Q: What does DFT (r2SCAN) give for a substitutional boron impurity at the arsenic site in CuAu-ordered Ga0.5Al0.5As (space group P-4m2, No. 115) (an ordered alloy)?
A: The distance from the B atom to its nearest neighbour, Al (charge -1) is 2.10 Å, the displacement of the B atom from the lattice site (charge -1) is 0.04 Å, the distance from the B atom to its nearest neighbour, Ga (charge -2) is 2.08 Å and the displacement of the B atom from the lattice site (charge -2) is 0.01 Å.

Task: estimate the LDA on r2SCAN+rVV10 geometries result for a free-standing HfO2 slab (parent phase: polar orthorhombic Pca21, orientation: (001), cation layers: 6) (polar axis c, at -1.5% biaxial strain, bare, faces named by its polarization as cut) (remark: not checked against measurements; the film left that phase as it relaxed, and what it became depends on the search).
Answer: excess energy per surface area (mean of both faces, relative to the equally strained crystal) 1.858 J/m², energy relative to the bulk monoclinic (P21/c) phase without strain 541.1 meV per cation and vacuum level at the polarization's positive face minus that at its negative face 0.00 eV

Task: estimate the PBE0-D3(BJ)//ωB97X-D3(BJ) result for the process e⁻ + W(PF3)3 → W(PF3)2 + PF3⁻ (dissociative attachment, gas phase) (remark: not checked against measurements).
Answer: thermochemical threshold energy at 0 K 3.19 eV

Q: What does ωB97M-V//ωB97X-D3(BJ) give for the dissociation of Ti(NH2)⁺ into Ti⁺ and NH2 in the gas phase (remark: not checked against measurements; unsure, as CCSD(T) disagrees)?
A: The dissociation energy at 0 K is 3.71 eV.

Task: estimate the ωB97M(2)//PBE0-D3(BJ) result for the gas-phase reaction HfCpCl3 → HfCl3 + Cp (remark: not checked against measurements).
Answer: bond dissociation enthalpy at 298 K 450.9 kJ/mol

Q: What does CCSD(T)//ωB97X-D3(BJ) give for the gas-phase dissociative ionization e⁻ + IrCl2 → IrCl + Cl⁺ + 2 e⁻ (remark: not checked against measurements)?
A: The thermochemical threshold energy at 0 K is 16.86 eV.

Q: What does transition-state theory on HSE06-D3(BJ)//r2SCAN+rVV10 give for MoO2Cl2 adsorbed on a full inhibitor layer of butylphosphonic acid (bound by BuPO3H2 + OH* → PC4H10O3* + H2O; 5.4 per nm²), less one molecule per cell, on amorphous Al2O3 with 7.2 OH per nm² (1.11 nm² cell) (remark: not checked against measurements; one patch of a glass that a learned potential made; the reference layer relaxed to a lower form; the slab has a lower form; with estimated vibrations)?
A: The Arrhenius activation energy of molecular desorption (400 °C) is 1.13 eV, the log10 of the rate constant of molecular desorption in s⁻¹ (250 °C) is 7.5, the log10 of the rate constant of molecular desorption in s⁻¹ (400 °C) is 9.9 and the log10 of the rate constant of molecular desorption in s⁻¹ (550 °C) is 11.5.

Q: What does HISS give for a substitutional ruthenium impurity at the gallium site in cubic GaP (net spin 1 μB at charge 0 and 2 μB at charge -1) (remark: the spin is unsure; such values missed their lab check)?
A: The vertical emission energy if radiative (electron capture at charge 0) is 0.85 eV, the vertical photoionization energy (electron release from charge -1) is 1.29 eV, the vertical emission energy if radiative (hole capture at charge -1) is 1.25 eV and the vertical photoionization energy (hole release from charge 0) is 1.69 eV.